- Si(100)-(2×1), with one H on each dimer atom, after replacing 6.8 H per nm² by Cl, reaction H(surface) + HCl(g) → Cl(surface) + H2(g), 1.18 nm² cell: HSE06//r2SCAN+rVV10 (remark: r2SCAN+rVV10 missed its lab check on metals) average reaction energy from zero to this coverage -0.60 eV, mean reaction energy between 5.1 nm⁻² and this coverage -0.54 eV
- (11-22) vanadium disilicide surface in P6222, no. 180, outer planes as cut: VSi2/Si/VSi/VSi2 at depths of 0.0/1.2/1.3/1.6 Å: optB88-vdW//rev-vdW-DF2 (remark: not checked against measurements) work function 4.63 eV [measured: VSi2 (P6222): work function 3.2 eV (298 K)]